Calculated properties

Cu$_{4}$Si (I4/m), (110) face, slab thickness = 11.9 Å
functional: r2SCAN meta-GGA
work function Φ: 4.1 eV

triclinic Re₂SSeTe₂ (P-1), two-dimensional (2D) nanosheet, 3 layers
functional: rVV10
calculated lowest direct bandgap: 0.924 eV

Ti$_{4}$Ta$_{3}$NbC$_{8}$ (P$\bar{1}$), substitutional boron on the carbon site (B$_{\mathrm{C}}$) (site 4 of 4), substituted fraction x = 1/16
functional: r2SCAN meta-GGA
N(E) within ~0.4 eV of E$_{F}$: 0.283 states/eV per atom

Sr10Si10O (C2/m)
functional: r2SCAN meta-GGA
N(E) within ~0.4 eV of E$_{F}$: 0.285 states/eV per atom

Ta$_{2}$Co$_{12}$AlGa (I4/mmm)
functional: SevenNet-0 (machine-learned potential)
cell volume per atom: 12 A^3/atom

La2PtSi2 (C2/m), (010) surface, 6.4 Å film
functional: HSE06 hybrid DFT
remark: doubtful: it includes the strain energy of another functional's geometry
surface formation energy: 1.4 J m⁻²

CdSb$_{2}$O$_{6}$ (P$\bar{3}$1m), neutral antimony monovacancy (V$_{\mathrm{Sb}}$), periodic cell with 27 atoms
functional: r2SCAN meta-GGA
net spin magnetic moment per cell: 5 Bohr magnetons
highest spin moment of any atom: 0.641 Bohr magnetons

Ta4NbMo3 (Pmmm), neutral Mo-on-Ta antisite (next to 4 Mo and 4 Nb), 32-atom cell
functional: DFT (PBEsol)
N(E) within ~0.4 eV of E$_{F}$: 0.870 states/eV per atom

CoAuSn4 (R-3m), (11-20) surface, 13.4 Å film
functional: N12
work function Φ: 4.0 eV

Rb$_{3}$KThSe$_{4}$ (P1)
functional: r²SCAN+SOC
remark: doubtful: it includes the strain energy of another functional's geometry
formation energy from the elements: -1.6 eV per atom

Y2CoNi3Si2Ge2 (I212121)
functional: DFT (PBEsol)
cell volume per atom: 15 A^3/atom

TaW$_{7}$ (R$\bar{3}$m), neutral boron interstitial (B$_{\mathrm{i}}$), periodic cell with 32 atoms
functional: r²SCAN+SOC
N(E) within ~0.4 eV of E$_{F}$: 0.360 states/eV per atom